Computed values

Compound; Space group; System; Functional; Remark; Result
biaxially strained GaAs(110) (−1.5% in plane, otherwise clean); -; reaction H* + H* → H2(g) (recombinative desorption) at two bonded surface atoms (Ga-H and As-H), 1.31 nm² surface cell; transition-state theory on r²SCAN+rVV10; "this method missed its lab check on barriers; a higher saddle may lie on the way"; "log10(k/s⁻¹) at 400 °C 3.5; log10(k/s⁻¹) at 550 °C 5.2; log10(k/s⁻¹) at 700 °C 6.5"
InGaZnO₄ in the amorphous state; -; "Zn atom (bonded to 4 O; 3.06 Å from the defect) at an O vacancy holding one H (charge -1; as H on metal; the missing O was bonded to 3 In; nearest metals In at 1.7 Å, In at 1.8 Å, In at 2.2 Å, Zn at 3.1 Å and In at 3.2 Å)"; HSE06 on r²SCAN geometries; "such values missed their lab check; a learned potential made the glass; it may ionize in a larger cell; metals trap two of the electrons, and in HSE06 such forms are almost never as stable as charge +1"; ⁶⁷Zn NQCC (C_Q) 28.1 MHz
wurtzite ZnO doped with 8.33% Ca on the cation sites; -; (0001) epitaxial film, biaxial strain of +3%, alloy modelled by one Zn₄₄Ca₄O₄₈ SQS, spatially uniform P reversal passing through hexagonal BN-like layers; r²SCAN+rVV10; "this method missed its lab check; real films switch at far lower fields"; "ideal coercive field from the steepest point of the switching energy profile, forward 13.5 MV/cm; intrinsic Ec from the steepest slope of the path (backward) 13.4 MV/cm"
clean (101̄0) facet of GaN; -; ordered monolayer of the thiol C6HF5S (R-SH → RS* + H*, R = pentafluorophenyl, H* on a surface anion), surface density 2.43 molecules per nm², 2 in each cell; rev-vdW-DF2; "this kind of calculation missed its lab check; such changes were mostly too negative"; coating-induced work function change Δφ from the vacuum level shift under flat-band conditions 0.40 eV
Ge-H bond breaking of Ge(SiH₃)₃-H, modeling SiGe, by water with the help of H₃PO₄ in aqueous medium; -; adduct-free direct pathway, 1 M etchant, 3 added explicit waters; r²SCAN-D4/SMD//B3LYP-D4; "this method missed its lab check; the change with temperature is unreliable; ωB97M-V's barriers for Ge and SiGe are far above those from measured etch rates"; "log10(k_Eyring/s⁻¹) per bond at 80 °C with 1 mol/L etchant -9.5; log10(k_Eyring/s⁻¹) per bond at 160 °C with 1 mol/L etchant -7.0"
corundum (Al₂O₃); -; complex formed by a La dopant on an Al site and interstitial O, charge +2, spin 1, about C1 symmetry, nucleus: O with 3 Al at 1.85 to 1.94 Å, 1 O at 2.10 Å and 1 La at 2.25 Å, 2.1 Å from the atom with the most spin; DD-PBE0 on HSE06 geometries; -; "¹⁷O isotropic hyperfine coupling constant -41.2 MHz; axial component of the ¹⁷O hyperfine tensor, (A∥ − A_iso)/2 -27.9 MHz; e²qQ/h for ¹⁷O -5.02 MHz; spin density integrated over the atom's Voronoi cell 0.329 electrons"
transition state of the gas-phase abstraction NbH3Cp2 + NH2 → NbH2Cp2 + NH3; -; reaction path with spin multiplicity 2; ωB97X-D3(BJ); -; "r(Nb–H) for the bond being broken 1.75 Å; Nb–H Mayer BO (bond being broken) 0.78; d(N–H) of the forming bond 1.97 Å; Mayer bond order of the incipient N···H bond 0.14"
V_O near the GeO₂/Ge(001) interface; -; layer: amorphous GeO₂, distance from interface 1: 2.7 Å, bonded atoms: 2 Ge; TASK; "one site in one model; includes a wider rearrangement of the stack; the carrier is trapped on other atoms nearby; its rebonding leaves an atom further out short of a bond; not converged with the cell's size; a charge may be bound only by the small cell; the same calculation in HSE06 missed its lab check"; effective U for charge state -1 -0.70 eV
planar-constrained hexagonal h-AlN with 12.5% of the cations replaced by Li and 25% by Si; -; fully relaxed, single Al₃₀Si₁₂Li₆N₄₈ SQS; r²SCAN+rVV10; not checked against measurements; energy referenced to the wurtzite polymorph 226.2 meV per formula unit
cubic AlAs; F4̄3m; Al PKA, primary knock-on atom with 4 bonds to As, initial kinetic energy 17.2 eV, directed along [1 1 0.17], 28° from head-on with a bonded neighbor, aimed 0.5 Å wide of the Al atom 4.0 Å ahead, one 144-atom simulation at 0 K; r²SCAN molecular dynamics; -; "potential energy relative to the perfect crystal at 4.09 fs 1.23 eV; potential energy relative to the perfect crystal at 5.14 fs 2.03 eV; potential energy relative to the perfect crystal at 7.34 fs 4.36 eV; potential energy relative to the perfect crystal at 11.14 fs 8.06 eV; potential energy relative to the perfect crystal at 17.21 fs 5.16 eV; potential energy relative to the perfect crystal at 24.36 fs 4.13 eV"
solution-phase reaction Si(OH)₃(SiH₂CH₃) + HF → SiH₃(CH₃) + SiF(OH)₃ (solvent: water); -; in pure water, 1 M undissociated molecules, continuum solvation only; PBE0-D3(BJ)/SMD//B3LYP-D4; "checked against only a few measurements; the continuum hydrates HF too weakly"; ΔG at 25 °C -146.3 kJ/mol
fourth transition state in the aqueous cleavage of the Si-Si bond of SiF3-SiH(SiH3)2 (a cluster model of silicon) by OH⁻; -; "3 further explicit waters, etchant at 1 mol/L, associative path; at this point: H transfer"; ωB97M-V/SMD//B3LYP-D4; -; "partial charge on the central Si from IAO population analysis 2.05 e; net atomic charge of the leaving Si from IAO population analysis -0.30 e"
AlN; -; complex formed by a Sc dopant on an Al site and a vacancy on the Al sublattice, charge -1, spin 1, about Cs symmetry, nucleus: N with 3 Al at 1.87 to 1.89 Å, with the most spin, mean of 2 alike; PBEsol on HSE06 geometries; -; "¹⁴N isotropic hyperfine coupling constant 10.5 MHz; axial part b of the ¹⁴N hyperfine interaction (A∥ = a_iso + 2b) 14.8 MHz; ¹⁴N nuclear quadrupole coupling constant 4.19 MHz; spin density integrated over the atom's Voronoi cell 0.661 electrons"
the reaction HCN* → CH* + N* on Al-terminated Ni2Al3(10-11); -; -; harmonic transition-state theory on RPBE//rev-vdW-DF2; -; "lg(k_fwd/s⁻¹) at 200 °C -0.8; lg(k_fwd/s⁻¹) at 300 °C 1.7; lg(k_fwd/s⁻¹) at 400 °C 3.4; log10(k_rev/s⁻¹) at 300 °C, per site at unit coverages -15.6; log10 of the reactive sticking probability at 300 °C -0.7"
amorphous InZnO_x (In/Zn = 2/1); -; "O atom (neighbours In at 2.04 Å (which has 6 O), In at 2.08 Å (5 O), In at 2.23 Å (3 O); 2.43 Å from the defect) at an O vacancy with one H 2.8 Å away (charge -1; as H on metal; the missing O was bonded to 3 In; the metals nearest to the vacant site are In at 1.4 Å, Zn at 2.0 Å, Zn at 2.4 Å, In at 2.5 Å and Zn at 3.2 Å)"; HSE06 ΔSCF on r²SCAN geometries; "not checked against measurements; a learned potential made the glass; the structure isn't a minimum in HSE06; it may ionize in a larger cell; metals trap two of the electrons, and in HSE06 such forms are almost never as stable as charge +1; without the cell's charged background, about 0.2 eV higher per unit of positive charge"; O 1s core-level shift (CLS) from the mean O binding energy in the pristine film -0.18 eV
monoclinic HfO₂; P2₁/c; complex formed by a F dopant on an O site and a Zr dopant on a Hf site, charge-state-specific ground-state geometry; hybrid DFT (HSE06); "the supercell may bias an open shell's anisotropy; not checked against measurements"; "biaxial strain coefficient of the formation energy, (001) plane, tensile strain positive, charge state q = 0 -33 meV/%; formation energy change per unit tensile strain under [100] uniaxial stress, defect charge 0 -31 meV/%"
anatase (TiO₂); -; Fe dopant on a Ti site, μ_tot(q = 0) = 4 μB, μ_tot(q = -1) = 5 μB; HSE06 + one-dimensional multiphonon theory; "the host also self-traps holes; other routes probably dominate; such values missed their lab check badly, and real capture can be far faster"; "direct MPE hole capture cross section at 300 K (initial charge -1) 6.6e-17 cm²; direct MPE hole capture cross section at 150 K (initial charge -1) 1.4e-16 cm²; direct MPE hole capture cross section at 450 K (initial charge -1) 4e-17 cm²; hole trapping coefficient at 300 K via direct multiphonon emission, trap charge state -1 prior to capture 6.3e-10 cm³/s; local Arrhenius activation energy of the cross-section for capturing a hole at charge -1, near 300 K -0.03 eV"
sinoite (Si₂N₂O); -; Co dopant on a Si site, charge +1, spin 3, about C1 symmetry, nucleus: N with 2 Si at 1.72 to 1.73 Å and 1 Co at 1.80 Å, 1.8 Å from the atom with the most spin; r²SCAN on HSE06 geometries; -; "¹⁴N nuclear quadrupole coupling constant -0.51 MHz; spin density integrated over the atom's Voronoi cell 0.466 electrons"
SiH3SiH2 adsorbed on Ru/Si-terminated CsCl-type RuSi(110) precovered with 6.2 CO per nm²; -; surface cell area 0.97 nm²; r²SCAN+rVV10//rev-vdW-DF2; "the same calculation in rev-vdW-DF2 missed its lab check on clean surfaces; a bond is so stretched that an adsorbate may be little more than its pieces; an adsorbed state may be short-lived"; ΔE_ads relative to the clean surface (positive = weaker adsorption) 1.22 eV
surface-hydroxylated m-ZrO₂(1̄11) (4.5 OH_br/nm²); -; "F atom (bonded to W, and to Zr of the surface; one of 3 alike) of intact adsorbed WF6, surface concentration Γ = 0.75 nm⁻²"; r²SCAN on r²SCAN+rVV10 geometries; a bond of the surface opens; "ground-state Bader charge of F -0.71 e; F Bader charge (core-hole state, incl. hole charge) -0.02 e; adsorbate Bader electron gain in the core-hole state (overstates charge transfer) 0.22; CLS_max − CLS_min for F 1s over like atoms (initial state) 0.46 eV"
bare Mo(110); -; "surface Mo atom (bonded to H and 10 Mo, and to C of the adsorbate; 0.1 Å above the adsorbate-free surface's top heavy atom) beside intact adsorbed Ta(NtBu)(NEt2)3, coverage 0.65 per nm²"; r²SCAN+rVV10; -; "bond length d(Mo-H) 2.09 Å; shortest Mo–Mo bond length 2.69 Å; longest Mo–Mo bond length 3.16 Å; surface–adsorbate Mo–C bond length 2.58 Å"
H-capped Si(111) with H bonded 1:1 to the top-layer Si atoms; -; "O atom (in C3H7O; bonded to C, and to Si of the surface) of reacted acetone (turned into C3H7O (with H from the slab, on Si)), surface concentration Γ = 0.87 nm⁻²"; PBEsol ΔSCF on r²SCAN+rVV10 geometries; other products may be lower; O 1s core ionization energy (relative to the vacuum level of the surface with no adsorbate, calibrated using one experimental peak) 536.17 eV
ZnF₂(110) + 1 ZnF₂ unit; -; ligand transfer F* + TiCl4 → Cl* + TiFCl3, which hands Cl to the added Zn atom (originally bonded to 5 F), 1.65 nm² surface cell; RPBE//r²SCAN+rVV10; "r2SCAN+rVV10 missed its lab check on barriers; a higher saddle may lie on the way; a lower path may exist; a more strongly bound state lies off this path; the product has a lower form; the saddle may be that of another motion"; overall activation barrier including product desorption (maximum energy increase from any state to a subsequent one) 0.02 eV
a (111) superlattice of perovskite BaTiO3 and BaZrO3; -; 2 and 2 cation planes in turn, stress-free, space group Cm, pseudocubic axes a ≤ b ≤ c; r²SCAN+rVV10; "this method missed its lab check; functionals disagree on whether it's polar; the cell is polar, so this may be a frozen ferroelectric's response"; "frequency of the a-polarised soft phonon 52 cm^-1; frequency of the soft mode polarized along b 52 cm^-1; frequency of the soft mode polarized along c 129 cm^-1; soft-mode dielectric strength normalised to the sum over all polar phonons (E ∥ a) 0.78; fractional soft-mode contribution to ε_ion along b 0.78; fraction of the c-axis ionic permittivity due to the soft mode 0.43"
C; Fd-3m; Be on C's site next to Mg on C's site, in its lowest form at each charge; DFT (r2SCAN); -; "V_rel (q = -1, EF = VBM) 10.9 Å3; defect relaxation volume in charge state -1 at EF = E_CBM 10.0 Å3; min. slope of formation energy vs. (001) biaxial tensile strain across orientational variants of the defect, q = -1, EF = VBM -593 meV/%; maximum dE_f/dε over defect orientations for biaxial tensile strain in the (001) plane, q = -1, EF at the VBM -521 meV/%; dE_f/dε for uniaxial stress ∥ [110] (ε > 0 in tension, q = -1, EF = E_VBM, min. over orientations) -379 meV/%; maximum strain derivative of the defect formation energy over orientations, uniaxial tension along [110], charge state -1, Fermi level at the VBM -206 meV/%"
amorphous GaZnO_x (Ga/Zn = 2/1); -; "Ga atom (bonded to 4 O; 3.84 Å from the defect) (the lower in coupling of 2 such) at an O vacancy with one H 2.5 Å away (charge -1; as H on metal; the missing O was bonded to 2 Ga and 2 Zn; the metals nearest to the vacant site are Zn at 1.6 Å, Ga at 2.1 Å, Ga at 2.2 Å, Zn at 2.4 Å and Ga at 3.6 Å)"; HSE06 on r²SCAN geometries; "such values missed their lab check; a learned potential made the glass; metals trap two of the electrons; the sign means little, as η is near 1"; ⁷¹Ga quadrupolar coupling constant C_Q -10.9 MHz
SnO₂ in the amorphous state; -; reaction Sn-O + H2 → Sn-H + H-O of one molecule with one Sn-O bond, one representative bond, d(Sn–O) = 2.03 Å, forming ∠Sn–O–Sn = 107° and 127°, attacked Sn bound to 6 O, leaving O to 3 Sn; r²SCAN+rVV10; a learned potential made the glass; zero-point shift in the energy of the molecular precursor state at the bond (free gas and empty glass as reference) 0.17 eV
CoCl adsorbed on the H-precovered (6.6 nm⁻²), Al/Co-terminated CoAl(110) surface; -; surface cell area 0.91 nm²; rev-vdW-DF2; this method missed its lab check on clean surfaces; E_form (ref. Co(s), HCl(g), H₂(g)) -0.42 eV
O-substituted 3C-SiC (F-43m) at a doping level of 3.0×10²¹ atoms/cm³ (6.25% of Si lattice positions); -; periodic neutral dopants on C2v sites, pristine r2SCAN cell, no SOC; TASK on r²SCAN geometries; not checked against measurements; "change in VBM energy due to doping, with the host atom cores as reference -0.024 eV; remaining spectral weight at the top of the valence band 73 %; atom-projected weight of O at the valence band edge EV 6.7 %; valence band edge spin splitting (minority minus majority) 0.135 eV; change in CBM energy due to doping, with the host atom cores as reference 0.434 eV; unfolded weight at the conduction band edge Ec 80 %"
clean Rh(100) surface after uptake of 13.9 Cl atoms/nm²; -; reaction HCl(g) → Cl(surface) + 1/2 H2(g), 1.15 nm² surface cell; rev-vdW-DF2//r²SCAN+rVV10; "r2SCAN+rVV10 missed its lab check; a rebuilt layer, which a real surface needn't reach; r2SCAN+rVV10's magnetism here may be an artefact"; mean reaction energy between zero coverage and this coverage -0.58 eV
Co(0001) (clean); -; band of the symmetric Co-O stretch of O bonded to three Co (one mode per cell) at the reacting site after the step MoO2Cl2 → MoOCl2* + O*, cell area 0.8 nm²; r²SCAN+rVV10; the product may have lower forms; "d_avg of the bonds involved in the stretching mode 1.854 Å; Cartesian force constant of the bonded pair projected onto the bond axis 9.8 eV/Å²"
SiH₂Cl on Si-terminated tetragonal WSi₂(112) in the presence of preadsorbed bromine (6.4 × 10¹⁴ atoms/cm²); -; surface cell area 1.24 nm²; optB88-vdW//rev-vdW-DF2; "the same calculation in rev-vdW-DF2 missed its lab check on clean surfaces; the surface itself rearranges; the layer rearranges into a higher form than its reference, and a lower one may exist; the layer has a lower arrangement that the search missed"; "formation energy E_f with respect to gaseous SiH₄, HCl and H₂ -1.10 eV; ΔE_ads relative to the clean surface (positive = weaker adsorption) 0.66 eV"